| Compound | Symmetry | Theory | Result |
|---|---|---|---|
| tetragonal La₃Sb₄SrTe₄ | P4mm, tetragonal | r2SCAN+rVV10 | mass density 6.62 g cm⁻³; energy above the convex hull of competing phases 88 meV per atom; cohesive energy 4.36 eV atom⁻¹; total density of states (TDOS) at E_F 0.52 per eV per atom |
| monoclinic LaNaO₆ScTa | Pc, monoclinic | DFT (LDA) | G-modulus 85 GPa; Young modulus 218 GPa |